DFT results

monoclinic hafnium(IV) oxide, Sc–S defect pair (Sc_{Hf}–S_{O}), charge +3, on the O site with 3 Hf at 2.04 to 2.14 Å, atom: S with 2 O at 1.64 to 1.65 Å, 1 Sc at 2.48 Å and 4 Hf at 2.64 to 3.14 Å, part of the defect by HSE06 ΔSCF on r²SCAN geometries (remark: such values missed their lab check, which had only other elements) → S 2p XPS chemical shift vs. S on the O site (q = 0) 5.75 eV
zinc-blende gallium monoarsenide, S–As defect pair (S_{As}–As_{Ga}), charge +1, atom: S with 3 Ga at 2.35 to 2.36 Å, part of the defect by HSE06 ΔSCF on r²SCAN geometries (remark: such values missed their lab check, which had only other elements; one k-point can split like atoms by about 0.3 eV) → S 2p XPS chemical shift vs. S on the As site (q = +1) -0.88 eV
zinc-blende ZnS (F-43m), Sn on Zn's site, charge 0, atom: S with 3 Zn at 2.30 to 2.32 Å and 1 Sn at 2.69 Å, 2.7 Å from the defect by HSE06 ΔSCF on r²SCAN geometries (remark: such values missed their lab check, which had only other elements) → S 2p core-level binding energy shift from the defect-free crystal -0.60 eV
2H-tungsten(IV) sulfide (P63/mmc), vacancy–Nb defect pair (Va_{S}–Nb_{W}), 2H polytype, at the measured lattice, charge -1, atom: S with 2 W at 2.37 Å and 1 Nb at 2.42 Å, 2.4 Å from the defect by PBEsol ΔSCF on r²SCAN geometries (remark: such values missed their lab check, which had only other elements) → S 2p core-level binding energy shift from the defect-free crystal -0.81 eV
wurtzite gallium mononitride, Sc–S defect pair (Sc_{Ga}–S_{N}), charge +1, atom: S with 3 Ga at 2.25 to 2.26 Å and 1 Sc at 2.48 Å, part of the defect by HSE06 ΔSCF on r²SCAN geometries (remark: such values missed their lab check, which had only other elements) → S 2p XPS chemical shift vs. S on the N site (q = +1) -0.24 eV
C (Fd-3m), Al on C's site next to S on C's site, charge -1, atom: S with 3 C at 1.72 to 1.75 Å and 1 Al at 1.99 Å, part of the defect by HSE06 ΔSCF on r²SCAN geometries (remark: such values missed their lab check, which had only other elements; one k-point can split like atoms by about 0.3 eV) → S 2p XPS chemical shift vs. S on the C site (q = +2) -7.67 eV